Simulation summary

Calculations on a substitutional Sr impurity at the Ga site in monoclinic Ga2O3 (charge +2, spin 3/2, on the Ga site with 6 O at a mean 2.00 Å, about Cs symmetry, nucleus: Ga with 4 O at 1.83 to 1.92 Å, 4.67 Å from the atom with the most spin, mean of 2 alike) with PBEsol on HSE06 geometries (remark: a lower, rearranged state exists; a state with opposed spins is lower; the ground state is unsure; the sign means little, as η is near 1) yield a nuclear quadrupole coupling constant (NQCC) of gallium-69 of 23.5 MHz.
Calculations on a substitutional Ta impurity at the Ga site in wurtzite GaN (charge +1, spin 1/2, about Cs symmetry, nucleus: Ga with 4 N at 1.92 to 1.96 Å, 3.27 Å from the atom with the most spin, mean of 2 alike) with PBEsol on HSE06 geometries yield a nuclear quadrupole coupling constant (NQCC) of gallium-69 of 13.7 MHz and a Voronoi spin population of the atom of 0.017 electrons.